First-principles data

HfAg (P4/nmm) | HSEsol | unit cell dimension a: 3.404 angstrom | c: 6.555 angstrom